First-principles data

According to r²SCAN+rVV10, Sn-119 Moessbauer spectrometry of Sn<sub>2</sub>Ag<sub>5</sub>Se<sub>7</sub> in C2 has an isomer shift against CaSnO3 or SnO2 (Sn) of 1.76 mm/s, a quadrupole splitting (Sn) of -0.73 mm/s, a field gradient Vzz (Sn) of 8.74 ×10²¹ V/m² and a field gradient's asymmetry (Sn) of 0.13.
According to r²SCAN+rVV10, Sn-119 Moessbauer spectrometry of Sn<sub>2</sub>CaSrBr<sub>8</sub> in P2/m has an isomer shift against CaSnO3 or SnO2 (Sn) of 4.27 mm/s, a quadrupole splitting (Sn) of 0.13 mm/s, a field gradient Vzz (Sn) of -1.56 ×10²¹ V/m² and a field gradient's asymmetry (Sn) of 0.46.
At the r²SCAN level, Sn-119 Moessbauer spectrometry of Sn<sub>3</sub>Mg in Pm-3m shows an isomer shift against CaSnO3 or SnO2 (Sn) of 2.77 mm/s, a quadrupole splitting (Sn) of -0.45 mm/s, a field gradient Vzz (Sn) of 5.44 ×10²¹ V/m² and a field gradient's asymmetry (Sn) of 0.00.
According to r²SCAN, Sn-119 Moessbauer spectrometry of Sn<sub>2</sub>PuTlCl<sub>8</sub> in P-1 has an isomer shift against CaSnO3 or SnO2 (Sn) of 3.94 mm/s, a quadrupole splitting (Sn) of 1.27 mm/s, a field gradient Vzz (Sn) of -15.2 ×10²¹ V/m² and a field gradient's asymmetry (Sn) of 0.27.
According to r²SCAN, Sn-119 Moessbauer spectrometry of SnNi<sub>4</sub>Ca<sub>2</sub>Sb<sub>3</sub> in P-4m2 has an isomer shift against CaSnO3 or SnO2 (Sn) of 1.84 mm/s, a quadrupole splitting (Sn) of 1.36 mm/s, a field gradient Vzz (Sn) of -16.4 ×10²¹ V/m² and a field gradient's asymmetry (Sn) of 0.00.
At the r²SCAN+rVV10 level, Sn-119 Moessbauer spectrometry of SnCdK<sub>2</sub>Cl<sub>6</sub> in R3 shows an isomer shift against CaSnO3 or SnO2 (Sn) of 4.33 mm/s, a quadrupole splitting (Sn) of -0.10 mm/s, a field gradient Vzz (Sn) of 1.24 ×10²¹ V/m² and a field gradient's asymmetry (Sn) of 0.00.
At the r²SCAN level, Sn-119 Moessbauer spectrometry of Sn<sub>2</sub>CrF<sub>11</sub> in Iba2 shows an isomer shift against CaSnO3 or SnO2 (Sn) of -0.36 mm/s, a quadrupole splitting (Sn) of 1.23 mm/s, a field gradient Vzz (Sn) of -14.5 ×10²¹ V/m² and a field gradient's asymmetry (Sn) of 0.36.
At the r²SCAN+rVV10 level, Sn-119 Moessbauer spectrometry of SnAc<sub>3</sub>K<sub>3</sub>S<sub>8</sub> in R-3m shows an isomer shift against CaSnO3 or SnO2 (Sn) of 1.11 mm/s, a quadrupole splitting (Sn) of 0.06 mm/s, a field gradient Vzz (Sn) of -0.78 ×10²¹ V/m² and a field gradient's asymmetry (Sn) of 0.00.
According to r²SCAN, Sn-119 Moessbauer spectrometry of VSnMgF<sub>6</sub> in P-31c has an isomer shift against CaSnO3 or SnO2 (Sn) of 4.63 mm/s, a quadrupole splitting (Sn) of 0.14 mm/s, a field gradient Vzz (Sn) of -1.72 ×10²¹ V/m² and a field gradient's asymmetry (Sn) of 0.00.
According to r²SCAN, Sn-119 Moessbauer spectrometry of SnIn<sub>2</sub>Mg<sub>3</sub> in Cmmm has an isomer shift against CaSnO3 or SnO2 (Sn) of 2.45 mm/s, a quadrupole splitting (Sn) of -0.52 mm/s, a field gradient Vzz (Sn) of 6.11 ×10²¹ V/m² and a field gradient's asymmetry (Sn) of 0.37.
According to r²SCAN, Sn-119 Moessbauer spectrometry of Sn<sub>4</sub>Ag<sub>3</sub>Ca<sub>2</sub> in Fmmm has an isomer shift against CaSnO3 or SnO2 (Sn) of 2.36 mm/s, a quadrupole splitting (Sn) of 0.68 mm/s, a field gradient Vzz (Sn) of -8.07 ×10²¹ V/m² and a field gradient's asymmetry (Sn) of 0.36.
According to r²SCAN+rVV10, Sn-119 Moessbauer spectrometry of SnAu<sub>2</sub>Cs<sub>2</sub>S<sub>4</sub> in Fddd has an isomer shift against CaSnO3 or SnO2 (Sn) of 1.44 mm/s, a quadrupole splitting (Sn) of -0.46 mm/s, a field gradient Vzz (Sn) of 5.44 ×10²¹ V/m² and a field gradient's asymmetry (Sn) of 0.37.
According to r²SCAN, Sn-119 Moessbauer spectrometry of Sn<sub>2</sub>MgLa in P4/mmm has an isomer shift against CaSnO3 or SnO2 (Sn) of 2.29 mm/s, a quadrupole splitting (Sn) of 1.75 mm/s, a field gradient Vzz (Sn) of 18.3 ×10²¹ V/m² and a field gradient's asymmetry (Sn) of 0.98.
According to r²SCAN+rVV10, the 119Sn Mössbauer spectrum of SnVTe4 in C2/m has an isomer shift against CaSnO3 or SnO2 (Sn) of 2.12 mm/s, a quadrupole splitting (Sn) of 0.08 mm/s, a field gradient Vzz (Sn) of -0.87 ×10²¹ V/m² and a field gradient's asymmetry (Sn) of 0.86.
According to r²SCAN, Sn-119 Moessbauer spectrometry of Sn<sub>3</sub>Ti<sub>5</sub>As in P6<sub>3</sub>/mcm has an isomer shift against CaSnO3 or SnO2 (Sn) of 1.71 mm/s, a quadrupole splitting (Sn) of 1.09 mm/s, a field gradient Vzz (Sn) of -11.6 ×10²¹ V/m² and a field gradient's asymmetry (Sn) of 0.91.
At the r²SCAN+rVV10 level, Sn-119 Moessbauer spectrometry of C<sub>28</sub>H<sub>28</sub>Cl<sub>2</sub>Sn<sub>2</sub> in P-1 shows an isomer shift against CaSnO3 or SnO2 (Sn) of 1.47 mm/s, a quadrupole splitting (Sn) of -3.55 mm/s, a field gradient Vzz (Sn) of 42.6 ×10²¹ V/m² and a field gradient's asymmetry (Sn) of 0.14.